Simulation summary

Compound & System & Method & Remark & Result \\
\hline
gas-phase addition TS for MoO₂I₂ + HCHO → Mo(HCOO)(OH)I₂ & S = 0 pathway, step 2 of 2 & ωB97X-D3(BJ) & - & magnitude of the imaginary vibrational frequency 1710 cm-1; additional inter-reactant Mo–C bond distance 2.38 angstrom; Mo-C Mayer bond order (extra bond between the reactants) 0.20; additional inter-reactant Mo–O bond distance 1.99 angstrom; Mo-O Mayer bond order (extra bond between the reactants) 0.86; q_Hirshfeld (first reactant fragment) 0.00 e \\
transition state of the gas-phase silylation MoH2Cp2 + SiH4 → MoH(SiH3)Cp2 + H2 & on the S = 0 spin surface & ωB97X-D3(BJ) & - & magnitude of the imaginary vibrational frequency 1035 cm-1; additional inter-reactant H–Si bond distance 1.78 angstrom; H-Si Mayer bond order (extra bond between the reactants) 0.25; q_Hirshfeld (first reactant fragment) 0.39 e \\
gas-phase addition TS for MoO₂Cl₂ + HCHO → Mo(HCOO)(OH)Cl₂ & S = 0 pathway, step 2 of 2 & ωB97X-D3(BJ) & - & magnitude of the imaginary vibrational frequency 1693 cm-1; additional inter-reactant Mo–C bond distance 2.37 angstrom; Mo-C Mayer bond order (extra bond between the reactants) 0.20; additional inter-reactant Mo–O bond distance 1.98 angstrom; Mo-O Mayer bond order (extra bond between the reactants) 0.87; q_Hirshfeld (first reactant fragment) 0.00 e \\
the transition state of the gas-phase ligand exchange GeCl4 + SiH2I2 → GeCl3I + SiH2ClI & singlet path & ωB97X-D3(BJ) & - & magnitude of the imaginary vibrational frequency 102 cm-1; q_Hirshfeld (first reactant fragment) -0.19 e \\
the transition state of the gas-phase reaction MoO2Br2 + Si(OH)(CH3)(OSiH3)2 → MoO2(OSi(CH3)(OSiH3)2)Br + HBr & singlet path; second reactant: a molecular model of a silanol beside a methyl; surface modeled: a low-k organosilicate & ωB97X-D3(BJ) & - & magnitude of the imaginary vibrational frequency 626 cm-1; q_Hirshfeld (first reactant fragment) 0.03 e \\
TS of the silylation MoCl₄(g) + SiH₄(g) → Mo(SiH₃)Cl₃(g) + HCl(g) & triplet channel & ωB97X-D3(BJ) & - & magnitude of the imaginary vibrational frequency 796 cm-1; additional inter-reactant Mo–H bond distance 1.84 angstrom; Mo-H Mayer bond order (extra bond between the reactants) 0.28; q_Hirshfeld (first reactant fragment) -0.11 e; net spin population on the first reactant fragment 1.97 \\
transition state of the gas-phase reaction Zr(N(CH3)2)4 + SiH(NH2)3 → ZrH(N(CH3)2)3 + Si(NH2)3(N(CH3)2) & singlet path; second reactant: a molecular model of a hydride on nitride; surface modeled: silicon nitride & ωB97X-D3(BJ) & another of the model's groups binds in the highest saddle, which may lie too low & magnitude of the imaginary vibrational frequency 80 cm-1; additional inter-reactant Zr–N bond distance 2.42 angstrom; Zr-N Mayer bond order (extra bond between the reactants) 0.36; additional inter-reactant Zr–Si bond distance 2.88 angstrom; Zr-Si Mayer bond order (extra bond between the reactants) 0.24; q_Hirshfeld (first reactant fragment) 0.02 e \\
transition state of the gas-phase addition MoO2(acac)2 + HCl → MoO(acac)2(OH)Cl & singlet path; acac: acetylacetonate & ωB97X-D3(BJ) & - & magnitude of the imaginary vibrational frequency 99 cm-1; q_Hirshfeld (first reactant fragment) 0.37 e \\
transition state for the gas-phase abstraction reaction HfCl₄ + CH₃ → HfCl₃ + CH₃Cl & on the doublet potential energy surface & ωB97X-D3(BJ) & - & magnitude of the imaginary vibrational frequency 430 cm-1; additional inter-reactant Hf–C bond distance 3.83 angstrom; Hf-C Mayer bond order (extra bond between the reactants) 0.16; q_Hirshfeld (first reactant fragment) -0.11 e; net spin population on the first reactant fragment 0.70 \\
transition state of the gas-phase abstraction Ir(MeCp)(cod) + CH3 → Ir(cyclo[CH2CH2CHCHCH2CHCHCH])(MeCp) + CH4 & doublet path; cod: 1,5-cyclooctadiene & ωB97X-D3(BJ) & - & magnitude of the imaginary vibrational frequency 1593 cm-1; q_Hirshfeld (first reactant fragment) 0.04 e; net spin population on the first reactant fragment 0.46 \\
transition structure for formation of ZrHCl₃ and SiCl(CH₃)₃ via gas-phase ligand exchange of ZrCl₄ with SiH(CH₃)₃ & on the S = 0 spin surface & ωB97X-D3(BJ) & - & magnitude of the imaginary vibrational frequency 130 cm-1; additional inter-reactant Zr–Si bond distance 3.14 angstrom; Zr-Si Mayer bond order (extra bond between the reactants) 0.21; q_Hirshfeld (first reactant fragment) -0.10 e \\
the transition state of the gas-phase reaction Si(CH3)3(N(CH3)2) + Si(NH2)4 → Si(CH3)3(NH2) + Si(NH2)3(N(CH3)2) & singlet path, step 2 of 2; second reactant: a molecular model of an amino group; surface modeled: silicon nitride & ωB97X-D3(BJ) & - & magnitude of the imaginary vibrational frequency 70 cm-1; q_Hirshfeld (first reactant fragment) 0.02 e \\
transition state of the gas-phase ligand exchange SiH2Cl2 + Al(N(CH3)2)3 → SiHCl2N(CH3)2 + AlH(N(CH3)2)2 & S = 0 pathway, step 1 of 2 & ωB97X-D3(BJ) & - & magnitude of the imaginary vibrational frequency 21 cm-1; additional inter-reactant Si–Al bond distance 2.72 angstrom; Si-Al Mayer bond order (extra bond between the reactants) 0.22; q_Hirshfeld (first reactant fragment) -0.16 e \\
the transition state of the gas-phase protolysis Pt(acac)2 + HCl → Pt(acac)Cl + Hacac & singlet path; Hacac: acetylacetone (enol), acac: acetylacetonate & ωB97X-D3(BJ) & - & magnitude of the imaginary vibrational frequency 322 cm-1; q_Hirshfeld (first reactant fragment) 0.27 e \\
WO₂Cl₂ + HCOOH → WO₂(HCOO)Cl + HCl protolysis transition state in the gas phase & on the S = 0 spin surface & ωB97X-D3(BJ) & - & magnitude of the imaginary vibrational frequency 49 cm-1; q_Hirshfeld (first reactant fragment) 0.06 e \\
transition structure for formation of SiH₃Cl and SiH₂ClN(CH₃)₂ via gas-phase ligand exchange of SiH₃N(CH₃)₂ with SiH₂Cl₂ & on the S = 0 spin surface & ωB97X-D3(BJ) & - & magnitude of the imaginary vibrational frequency 223 cm-1; q_Hirshfeld (first reactant fragment) 0.15 e \\
transition state of the gas-phase silylation Ir(acac)(CO)2 + SiH2Cl2 → Ir(SiHCl2)(CO)2 + Hacac & singlet path, step 2 of 2; Hacac: acetylacetone (enol), acac: acetylacetonate & ωB97X-D3(BJ) & - & magnitude of the imaginary vibrational frequency 201 cm-1; additional inter-reactant Ir–H bond distance 1.54 angstrom; Ir-H Mayer bond order (extra bond between the reactants) 0.87; q_Hirshfeld (first reactant fragment) 0.08 e \\
transition state of the gas-phase reaction HfCpCl3 + cyclo[OSiH2OSiH2OSiH2] → Hf(OSiH2OSiH2OSiH2Cl)CpCl2 & singlet path; second reactant: a molecular model of a siloxane ring of three Si; surface modeled: silica & ωB97X-D3(BJ) & - & magnitude of the imaginary vibrational frequency 101 cm-1; q_Hirshfeld (first reactant fragment) 0.14 e \\
oxidative addition (OA) saddle point of the gas-phase reaction PtCl₂(CO) + NH₃ → PtH(NH₂)Cl₂(CO) & on the S = 0 spin surface & ωB97X-D3(BJ) & - & magnitude of the imaginary vibrational frequency 786 cm-1; additional inter-reactant C–N bond distance 3.90 angstrom; C-N Mayer bond order (extra bond between the reactants) 0.15; q_Hirshfeld (first reactant fragment) -0.01 e \\
transition state for the gas-phase abstraction reaction GeCl₄ + CH₃ → GeCl₃ + CH₃Cl & on the doublet potential energy surface & ωB97X-D3(BJ) & - & magnitude of the imaginary vibrational frequency 484 cm-1; q_Hirshfeld (first reactant fragment) -0.11 e; net spin population on the first reactant fragment 0.54 \\
gas-phase transition state leading from SiCl(CH₃)₃ + Si(CH₃)(OSiH₃)₃ to Si(CH₃)₄ + SiCl(OSiH₃)₃ & singlet path, step 2 of 2; second reactant: a molecular model of a methyl; surface modeled: a low-k organosilicate & ωB97X-D3(BJ) & another of the model's groups binds in the highest saddle, which may lie too low & magnitude of the imaginary vibrational frequency 176 cm-1; additional inter-reactant Cl–H bond distance 2.03 angstrom; Cl-H Mayer bond order (extra bond between the reactants) 0.12; q_Hirshfeld (first reactant fragment) -0.03 e \\
transition state of the gas-phase abstraction Rh(EtCp)(chd) + H → Rh(cyclo[C(CHCH3)CHCHCHCH])(chd) + H2 & doublet path; chd: 1,3-cyclohexadiene & ωB97X-D3(BJ) & - & magnitude of the imaginary vibrational frequency 1361 cm-1; q_Hirshfeld (first reactant fragment) 0.04 e; net spin population on the first reactant fragment 0.51 \\
oxidative addition (OA) saddle point of the gas-phase reaction PtCl₂(CO)₂ + H₂O → PtH(OH)Cl₂(CO)₂ & on the S = 0 spin surface & ωB97X-D3(BJ) & - & magnitude of the imaginary vibrational frequency 1311 cm-1; q_Hirshfeld (first reactant fragment) 0.06 e \\
the transition state of the gas-phase reaction Si(CH3)3(NHSi(CH3)3) + Si(OH)3(Si(OH)3) → Si(CH3)3(Si(OH)3) + Si(CH3)3(NHSi(OH)3) & singlet path; second reactant: a molecular model of an oxygen vacancy, which is an Si-Si bond; surface modeled: silica & ωB97X-D3(BJ) & - & magnitude of the imaginary vibrational frequency 62 cm-1; q_Hirshfeld (first reactant fragment) 0.20 e \\
transition state of the gas-phase reaction CoCp2 + Si(OH)4 → Co(OSi(OH)3)Cp + CpH & doublet path; second reactant: a molecular model of a silanol, in a model with no Si-H; surface modeled: silica & ωB97X-D3(BJ) & - & magnitude of the imaginary vibrational frequency 1263 cm-1; q_Hirshfeld (first reactant fragment) 0.14 e; net spin population on the first reactant fragment 0.98 \\
transition state of the gas-phase abstraction Al(CH3CH(CH3)O)(CH3)2 + CH3 → Al(CH3C(CH3)O)(CH3)2 + CH4 & on the doublet potential energy surface & ωB97X-D3(BJ) & - & magnitude of the imaginary vibrational frequency 1354 cm-1; q_Hirshfeld (first reactant fragment) 0.03 e; net spin population on the first reactant fragment 0.44 \\
transition state of the gas-phase reaction Si(CH3)2(N(CH3)2)2 + C6H5OH → Si(CH3)2(OC6H5)(N(CH3)2) + HN(CH3)2 & singlet path; second reactant: a molecular model of a phenolic hydroxyl; surface modeled: an oxidised carbon mask, or a resist & ωB97X-D3(BJ) & - & magnitude of the imaginary vibrational frequency 75 cm-1; q_Hirshfeld (first reactant fragment) 0.36 e \\
the transition state of the gas-phase protolysis WCl6 + CH3CH(CH3)OH → W(CH3CH(CH3)O)Cl5 + HCl & singlet path & ωB97X-V & - & magnitude of the imaginary vibrational frequency 745 cm-1; q_Hirshfeld (first reactant fragment) -0.11 e \\
transition structure for formation of WHF₅ and BH₂F via gas-phase ligand exchange of WF₆ with BH₃ & S = 0 pathway, step 1 of 2 & ωB97X-D3(BJ) & - & magnitude of the imaginary vibrational frequency 224 cm-1; q_Hirshfeld (first reactant fragment) 0.17 e \\
Rh(CH₂CHCH₂)₃ + HCl → Rh(CH₂CHCH₂)₂Cl + CH₃CHCH₂ protolysis transition state in the gas phase & on the S = 0 spin surface & ωB97X-D3(BJ) & - & magnitude of the imaginary vibrational frequency 1097 cm-1; q_Hirshfeld (first reactant fragment) 0.37 e \\
the transition state of the gas-phase silylation Pt(CH3)2(CO)2 + SiH4 → Pt(SiH3)(CH3)(CO)2 + CH4 & singlet path, step 2 of 2 & ωB97X-D3(BJ) & - & magnitude of the imaginary vibrational frequency 1017 cm-1; additional inter-reactant Pt–H bond distance 1.60 angstrom; Pt-H Mayer bond order (extra bond between the reactants) 0.57; additional inter-reactant C–Si bond distance 2.90 angstrom; C-Si Mayer bond order (extra bond between the reactants) 0.16; q_Hirshfeld (first reactant fragment) 0.16 e \\
transition state of the gas-phase oxidative addition Ir(MeCp) + CH3OH → IrH(CH3O)(MeCp) & triplet channel & ωB97X-D3(BJ) & - & magnitude of the imaginary vibrational frequency 1346 cm-1; q_Hirshfeld (first reactant fragment) 0.03 e; net spin population on the first reactant fragment 1.68 \\